Compound, Symmetry, Method, Bulk elastic modulus [GPa]
HgPo, Fm-3m, r2SCAN+rVV10, 54
Mg3Se2S, P-3m1, r2SCAN+rVV10, 72
SrIr2O6, P-31m, DFT-r2SCAN, 105
Ba2P7Br, P21/m, r2SCAN+rVV10, 35